When an Al<sub>i</sub> center in cubic scandium trialuminide (Al<sub>3</sub>Sc) in Pm-3m (Al-Al dumbbell on Al's site, oriented about ⟨100⟩) is calculated with r2SCAN + dilute-defect thermodynamics with r2SCAN vibrations (remark: not checked against measurements), the log10 of the equilibrium defect concentration per lattice site at 400 °C in the stoichiometric crystal is -20.0, the log10 c<sub>eq</sub> (per lattice site) at 400 °C, Al-rich by 0.2 at.% is -17.6 and the log10 c<sub>eq</sub> (per lattice site) at 400 °C, Sc-rich by 0.2 at.% is -22.3.
When an Al<sub>Cu</sub> center in orthorhombic Cu<sub>3</sub>Al in Pmmn (site of multiplicity 2 and symmetry mm2, with the a axis shorter than b) is calculated with PBEsol + dilute-defect thermodynamics with r2SCAN vibrations (remark: not checked against measurements), the log10 of the equilibrium defect concentration per lattice site at 400 °C in the stoichiometric crystal is -3.8, the log10 c<sub>eq</sub> (per lattice site) at 400 °C, Al-rich by 0.2 at.% is -3.3 and the log10 c<sub>eq</sub> (per lattice site) at 400 °C, Cu-rich by 0.2 at.% is -4.4.
We ran PBEsol + dilute-defect thermodynamics with r2SCAN vibrations on an Al<sub>i</sub> center in trigonal Pt<sub>2</sub>Al<sub>3</sub> in P-3m1 (in an open site, not as a dumbbell, lowest such form found) (remark: not checked against measurements) and found that its log10 of the equilibrium defect concentration per lattice site at 400 °C in the stoichiometric crystal is -8.6, its log10 c<sub>eq</sub> (per lattice site) at 400 °C, Al-rich by 0.2 at.% is -4.8 and its log10 c<sub>eq</sub> (per lattice site) at 400 °C, Pt-rich by 0.2 at.% is -12.8.
When an Os<sub>i</sub> center in cubic OsAl in Pm-3m (in an open site, not as a dumbbell, lowest such form found) is calculated with PBEsol + dilute-defect thermodynamics with r2SCAN vibrations (remark: not checked against measurements; uses lower magnetic states in which it wasn't relaxed), the log10 of the equilibrium defect concentration per lattice site at 400 °C in the stoichiometric crystal is -43.3, the log10 c<sub>eq</sub> (per lattice site) at 400 °C, Al-rich by 0.2 at.% is -45.5 and the log10 c<sub>eq</sub> (per lattice site) at 400 °C, Os-rich by 0.2 at.% is -41.0.
We ran r2SCAN + dilute-defect thermodynamics with r2SCAN vibrations on a Si<sub>Pd</sub> center in hexagonal palladium silicide (Pd<sub>2</sub>Si) in P-62m (site of multiplicity 3 and symmetry m2m, lowest such form found) (remark: not checked against measurements; the vibrations may not be converged with the k-points; the crystal distorts easily, so it may depend on the cell; may be far off, as the crystal is nearly unstable) and found that its log10 of the equilibrium defect concentration per lattice site at 400 °C in the stoichiometric crystal is -17.6, its log10 c<sub>eq</sub> (per lattice site) at 400 °C, Pd-rich by 0.2 at.% is -26.3 and its log10 c<sub>eq</sub> (per lattice site) at 400 °C, Si-rich by 0.2 at.% is -7.6.
When a Hf<sub>Si</sub> center in orthorhombic hafnium disilicide (HfSi<sub>2</sub>) in Cmcm (site of multiplicity 4 and symmetry m2m, lowest such form found) is calculated with RPBE + dilute-defect thermodynamics with r2SCAN vibrations (remark: not checked against measurements), the log10 of the equilibrium defect concentration per lattice site at 400 °C in the stoichiometric crystal is -21.3, the log10 c<sub>eq</sub> (per lattice site) at 400 °C, Hf-rich by 0.2 at.% is -13.7 and the log10 c<sub>eq</sub> (per lattice site) at 400 °C, Si-rich by 0.2 at.% is -25.0.
When Y_Al antisite paired with an Al interstitial in cubic Al<sub>2</sub>Y in Fd-3m (lowest such form found) is calculated with PBEsol + dilute-defect thermodynamics with r2SCAN vibrations (remark: not checked against measurements), the log10 of the equilibrium defect concentration per lattice site at 400 °C in the stoichiometric crystal is -30.3, the log10 c<sub>eq</sub> (per lattice site) at 400 °C, Al-rich by 0.2 at.% is -35.9 and the log10 c<sub>eq</sub> (per lattice site) at 400 °C, Y-rich by 0.2 at.% is -24.6.
When Si on Pt's site in Pt2Si in I4/mmm is calculated with PBEsol + dilute-defect thermodynamics with r2SCAN vibrations (remark: not checked against measurements), the log10 of the equilibrium defect concentration per lattice site at 400 °C in the stoichiometric crystal is -19.8, the log10 c<sub>eq</sub> (per lattice site) at 400 °C, Pt-rich by 0.2 at.% is -31.4 and the log10 c<sub>eq</sub> (per lattice site) at 400 °C, Si-rich by 0.2 at.% is -2.7.
When Zr on Al's site paired with interstitial Al in ZrAl in Cmcm (lowest such form found) is calculated with RPBE + dilute-defect thermodynamics with r2SCAN vibrations (remark: not checked against measurements), the log10 of the equilibrium defect concentration per lattice site at 400 °C in the stoichiometric crystal is -23.4, the log10 c<sub>eq</sub> (per lattice site) at 400 °C, Al-rich by 0.2 at.% is -26.4 and the log10 c<sub>eq</sub> (per lattice site) at 400 °C, Zr-rich by 0.2 at.% is -20.3.
When a Pd<sub>i</sub> center in orthorhombic palladium monosilicide (PdSi) in Pnma (in an open site, not as a dumbbell, lowest such form found) is calculated with PBEsol + dilute-defect thermodynamics with r2SCAN vibrations (remark: not checked against measurements), the log10 of the equilibrium defect concentration per lattice site at 400 °C in the stoichiometric crystal is -12.6, the log10 c<sub>eq</sub> (per lattice site) at 400 °C, Pd-rich by 0.2 at.% is -8.2 and the log10 c<sub>eq</sub> (per lattice site) at 400 °C, Si-rich by 0.2 at.% is -16.7.
We ran PBEsol + dilute-defect thermodynamics with r2SCAN vibrations on a Zr<sub>Al</sub> center in tetragonal zirconium trialuminide (Al<sub>3</sub>Zr) in I4/mmm (site of multiplicity 4 and symmetry mmm., D023 structure) (remark: not checked against measurements) and found that its log10 of the equilibrium defect concentration per lattice site at 400 °C in the stoichiometric crystal is -19.7, its log10 c<sub>eq</sub> (per lattice site) at 400 °C, Al-rich by 0.2 at.% is -29.8 and its log10 c<sub>eq</sub> (per lattice site) at 400 °C, Zr-rich by 0.2 at.% is -10.8.
We ran r2SCAN + dilute-defect thermodynamics with r2SCAN vibrations on Os vacancy in OsSi in Pm-3m (remark: this method missed its lab check on diffusion in compounds; uses lower magnetic states in which it wasn't relaxed) and found that its log10 of the equilibrium defect concentration per lattice site at 400 °C in the stoichiometric crystal is -6.5, its log10 c<sub>eq</sub> (per lattice site) at 400 °C, Os-rich by 0.2 at.% is -10.6 and its log10 c<sub>eq</sub> (per lattice site) at 400 °C, Si-rich by 0.2 at.% is -2.4.
We ran RPBE + dilute-defect thermodynamics with r2SCAN vibrations on an Al<sub>Ti</sub> center in orthorhombic Al<sub>2</sub>Ti in Cmmm (with the a axis shorter than b) (remark: not checked against measurements) and found that its log10 of the equilibrium defect concentration per lattice site at 400 °C in the stoichiometric crystal is -7.8, its log10 c<sub>eq</sub> (per lattice site) at 400 °C, Al-rich by 0.2 at.% is -2.7 and its log10 c<sub>eq</sub> (per lattice site) at 400 °C, Ti-rich by 0.2 at.% is -12.8.
We ran PBEsol + dilute-defect thermodynamics with r2SCAN vibrations on interstitial Al in Al in Fm-3m (Al-Al dumbbell on Al's site, oriented about ⟨100⟩) (remark: not checked against measurements) and found that its log10 c<sub>eq</sub> (per lattice site) at 400 °C is -16.3.
When an Al<sub>Sc</sub> center in cubic Al<sub>2</sub>Sc in Fd-3m is calculated with PBEsol + dilute-defect thermodynamics with r2SCAN vibrations (remark: not checked against measurements), the log10 of the equilibrium defect concentration per lattice site at 400 °C in the stoichiometric crystal is -9.6, the log10 c<sub>eq</sub> (per lattice site) at 400 °C, Al-rich by 0.2 at.% is -2.7 and the log10 c<sub>eq</sub> (per lattice site) at 400 °C, Sc-rich by 0.2 at.% is -16.5.
When a Re<sub>Al</sub> center in orthorhombic Al<sub>6</sub>Re in Cmcm (site of multiplicity 8 and symmetry m..) is calculated with r2SCAN + dilute-defect thermodynamics with r2SCAN vibrations (remark: not checked against measurements), the log10 of the equilibrium defect concentration per lattice site at 400 °C in the stoichiometric crystal is -12.4, the log10 c<sub>eq</sub> (per lattice site) at 400 °C, Al-rich by 0.2 at.% is -20.6 and the log10 c<sub>eq</sub> (per lattice site) at 400 °C, Re-rich by 0.2 at.% is -2.7.
We ran PBEsol + dilute-defect thermodynamics with r2SCAN vibrations on an Au<sub>Al</sub> center in cubic purple plague (AuAl<sub>2</sub>) in Fm-3m (remark: not checked against measurements) and found that its log10 of the equilibrium defect concentration per lattice site at 400 °C in the stoichiometric crystal is -9.6, its log10 c<sub>eq</sub> (per lattice site) at 400 °C, Al-rich by 0.2 at.% is -16.3 and its log10 c<sub>eq</sub> (per lattice site) at 400 °C, Au-rich by 0.2 at.% is -2.7.
When an Al<sub>Os</sub> center in tetragonal Os<sub>2</sub>Al<sub>3</sub> in I4/mmm is calculated with PBEsol + dilute-defect thermodynamics with r2SCAN vibrations (remark: not checked against measurements; uses lower magnetic states in which it wasn't relaxed), the log10 of the equilibrium defect concentration per lattice site at 400 °C in the stoichiometric crystal is -11.0, the log10 c<sub>eq</sub> (per lattice site) at 400 °C, Al-rich by 0.2 at.% is -2.7 and the log10 c<sub>eq</sub> (per lattice site) at 400 °C, Os-rich by 0.2 at.% is -19.4.
We ran PBEsol + dilute-defect thermodynamics with r2SCAN vibrations on Hf on Si's site in Hf2Si in I4/mcm (remark: not checked against measurements) and found that its log10 of the equilibrium defect concentration per lattice site at 400 °C in the stoichiometric crystal is -23.3, its log10 c<sub>eq</sub> (per lattice site) at 400 °C, Hf-rich by 0.2 at.% is -2.7 and its log10 c<sub>eq</sub> (per lattice site) at 400 °C, Si-rich by 0.2 at.% is -39.2.
We ran PBEsol + dilute-defect thermodynamics with r2SCAN vibrations on a V<sub>Si</sub> center in orthorhombic zirconium disilicide (ZrSi<sub>2</sub>) in Cmcm (site of multiplicity 4 and symmetry m2m, lowest such form found) (remark: the same calculation in r2SCAN missed its lab check on diffusion in compounds) and found that its log10 of the equilibrium defect concentration per lattice site at 400 °C in the stoichiometric crystal is -9.2, its log10 c<sub>eq</sub> (per lattice site) at 400 °C, Si-rich by 0.2 at.% is -12.3 and its log10 c<sub>eq</sub> (per lattice site) at 400 °C, Zr-rich by 0.2 at.% is -2.2.
We ran r2SCAN + dilute-defect thermodynamics with r2SCAN vibrations on interstitial Lu in Al3Lu in Pm-3m (in an open site, not as a dumbbell, lowest such form found) (remark: not checked against measurements) and found that its log10 of the equilibrium defect concentration per lattice site at 400 °C in the stoichiometric crystal is -25.1, its log10 c<sub>eq</sub> (per lattice site) at 400 °C, Al-rich by 0.2 at.% is -32.2 and its log10 c<sub>eq</sub> (per lattice site) at 400 °C, Lu-rich by 0.2 at.% is -16.1.
When interstitial Ca in CaSi2 in R-3m (in an open site, not as a dumbbell, lowest such form found) is calculated with PBEsol + dilute-defect thermodynamics with r2SCAN vibrations (remark: not checked against measurements), the log10 of the equilibrium defect concentration per lattice site at 400 °C in the stoichiometric crystal is -25.8, the log10 c<sub>eq</sub> (per lattice site) at 400 °C, Ca-rich by 0.2 at.% is -15.9 and the log10 c<sub>eq</sub> (per lattice site) at 400 °C, Si-rich by 0.2 at.% is -29.5.
When a Ni<sub>i</sub> center in orthorhombic dinickel silicide (Ni<sub>2</sub>Si) in Pnma (Ni-Ni dumbbell on Ni's site, oriented about ⟨001⟩) is calculated with RPBE + dilute-defect thermodynamics with r2SCAN vibrations (remark: not checked against measurements), the log10 of the equilibrium defect concentration per lattice site at 400 °C in the stoichiometric crystal is -19.5, the log10 c<sub>eq</sub> (per lattice site) at 400 °C, Ni-rich by 0.2 at.% is -18.2 and the log10 c<sub>eq</sub> (per lattice site) at 400 °C, Si-rich by 0.2 at.% is -23.4.
When an Al<sub>i</sub> center in hexagonal Al<sub>3</sub>Y in P6<sub>3</sub>/mmc (in an open site, not as a dumbbell, lowest such form found) is calculated with RPBE + dilute-defect thermodynamics with r2SCAN vibrations (remark: not checked against measurements), the log10 of the equilibrium defect concentration per lattice site at 400 °C in the stoichiometric crystal is -20.1, the log10 c<sub>eq</sub> (per lattice site) at 400 °C, Al-rich by 0.2 at.% is -18.2 and the log10 c<sub>eq</sub> (per lattice site) at 400 °C, Y-rich by 0.2 at.% is -23.6.